Calculated properties

1. AlHBr2/Al3Sc(111) with mixed Al/Sc termination: rev-vdW-DF2 (remark: some starts fell apart, so it may be short-lived) minimum Al(ads)-Al(surf) bond distance 2.65 Å, shortest Al–Sc bond length between adsorbate and surface 3.13 Å, shortest Br–Sc bond length between adsorbate and surface 2.78 Å, shortest Br–Al bond length between adsorbate and surface 3.01 Å, longest Al-Br bond length in the adsorbate 2.59 Å, Al-H bond length of the adsorbed species 1.59 Å